Simulation summary

At the ωB97X-D3(BJ) level, the gas-phase oxidative addition Pt(CH3)2(CO)2 + CH3CH2I → Pt(C2H5)(CH3)2I(CO)2 shows an atomic charge of Pt in the first reactant from Hirshfeld population analysis of 0.27 e, a C–I bond length (reacting bond, second reactant) of 2.13 Å, a Mayer bond order in reactant 2 of the C–I bond involved in the reaction of 1.03 and a q(C) (Hirshfeld, reacting atom of reactant 2) of -0.08 e.